| formula | space group | system | functional | remark | result |
|---|---|---|---|---|---|
| AuSb2GaTe5 | P3m1 | neutral Au vacancy, 36-atom cell | DFT-PBE | - | D(E) averaged from about 0.4 eV below to about 0.4 eV above E_F 0.418 states/eV per atom |
| Zr2TaNb5N5 | Pmm2 | Sb substituting for Nb (site 4 of 5), 1 in 10 | DFT-r2SCAN | - | D(E) averaged from about 0.4 eV below to about 0.4 eV above E_F 0.460 states/eV per atom |
| skutterudite FeSb₃ | - | - | DFT-PBEsol | - | D(E) averaged from about 0.4 eV below to about 0.4 eV above E_F 0.750 states/eV per atom; spin polarization ratio near the Fermi energy -65.28 %; largest on-site spin moment 0.965 μ_B |
| Y₂BiO₂ | I4/mmm | V_O×, supercell of 25 atoms | DFT-PBE | - | D(E) averaged from about 0.4 eV below to about 0.4 eV above E_F 0.235 states/eV per atom |
| SnGe₂ | P3m1 | Si_Ge (next to 4 Sn), sublattice concentration 1/16 | DFT-r2SCAN | - | D(E) averaged from about 0.4 eV below to about 0.4 eV above E_F 0.053 states/eV per atom |
| Pd₂AuSn₂ | P3m1 | In_Sn (6-fold site), sublattice concentration 1/12 | DFT-PBEsol | doubtful | D(E) averaged from about 0.4 eV below to about 0.4 eV above E_F 0.334 states/eV per atom |
| AcN | P63mc | C substituting for N, 1 in 24 | DFT-r2SCAN | - | D(E) averaged from about 0.4 eV below to about 0.4 eV above E_F 0.191 states/eV per atom |
| MoReS₃Te | P3m1 | V_Te×, supercell of 24 atoms | PBE+D3(BJ) | - | D(E) averaged from about 0.4 eV below to about 0.4 eV above E_F 0.285 states/eV per atom |
| pyrite-type PdSe₂ | - | V_Pd×, supercell of 24 atoms | DFT (LDA) | - | D(E) averaged from about 0.4 eV below to about 0.4 eV above E_F 0.548 states/eV per atom |
| BeCo | Pm-3m | - | PBE+rVV10L | - | D(E) averaged from about 0.4 eV below to about 0.4 eV above E_F 0.890 states/eV per atom; spin polarization ratio near the Fermi energy -39.64 %; largest on-site spin moment 0.381 μ_B; direction-averaged Drude plasma frequency 7.152 eV; orientationally averaged ρλ figure of merit 4.733 10⁻¹⁶ Ω m² |
| Sr2FeO3Cl | P4/nmm | - | SCAN | doubtful | D(E) averaged from about 0.4 eV below to about 0.4 eV above E_F 0.112 states/eV per atom; spin polarization ratio near the Fermi energy -43.46 % |
| AgPtCu | P3m1 | - | DFT-r2SCAN | - | D(E) averaged from about 0.4 eV below to about 0.4 eV above E_F 0.345 states/eV per atom |
| CrFeB4 | P-6m2 | Ni substituting for Fe, 1 in 4 | DFT-r2SCAN | - | D(E) averaged from about 0.4 eV below to about 0.4 eV above E_F 0.418 states/eV per atom |
| ZrNbCN | P4/mmm | - | r²SCAN+rVV10 | - | D(E) averaged from about 0.4 eV below to about 0.4 eV above E_F 0.371 states/eV per atom |
| ThCr2Si2-type YIr₂Si₂ | - | Sn_Si, sublattice concentration 1/10 | DFT-PBEsol | - | D(E) averaged from about 0.4 eV below to about 0.4 eV above E_F 0.331 states/eV per atom |
| Li2Sn5 | P4/mbm | Bi substituting for Sn (site 2 of 2), 5% Bi | DFT-PBE | doubtful | D(E) averaged from about 0.4 eV below to about 0.4 eV above E_F 0.395 states/eV per atom |
| A15 Nb₃Ir | - | - | DFT-PBEsol | - | D(E) averaged from about 0.4 eV below to about 0.4 eV above E_F 0.759 states/eV per atom |
| VWN₂ | Pmm2 | Nb_V, sublattice concentration 1/8 | revPBE | - | D(E) averaged from about 0.4 eV below to about 0.4 eV above E_F 0.443 states/eV per atom |
| TiVSi₄ | C2 | - | DFT (LDA) | - | D(E) averaged from about 0.4 eV below to about 0.4 eV above E_F 0.489 states/eV per atom |
| HfTiV2O8 | P1 | - | DFT-PBEsol | - | D(E) averaged from about 0.4 eV below to about 0.4 eV above E_F 0.341 states/eV per atom; spin polarization ratio near the Fermi energy 89.30 %; largest on-site spin moment 0.744 μ_B; mixing enthalpy with respect to Pc TiVO₄ and Pc HfVO₄ -1.363 meV atom⁻¹ |
| CrH2 | Fm-3m | Hf substituting for Cr, 1 in 8 | DFT-PBE | not the ground state | D(E) averaged from about 0.4 eV below to about 0.4 eV above E_F 0.547 states/eV per atom; spin polarization ratio near the Fermi energy 12.32 %; largest on-site spin moment 1.472 μ_B |
| SbTaS₂Se₂ | P-6m2 | S_Se×, supercell of 24 atoms | PBE+D3(BJ) | - | D(E) averaged from about 0.4 eV below to about 0.4 eV above E_F 0.531 states/eV per atom |
| Ge₃Si₂C | P3m1 | V_Ge× (next to 3 Ge and 1 Si), supercell of 24 atoms | rSCAN | doubtful | D(E) averaged from about 0.4 eV below to about 0.4 eV above E_F 0.207 states/eV per atom |
| ordered W₀.₅Mo₀.₅N | P-3m1 | W-site vanadium, sublattice concentration 1/9 | DFT-r2SCAN | - | D(E) averaged from about 0.4 eV below to about 0.4 eV above E_F 0.452 states/eV per atom |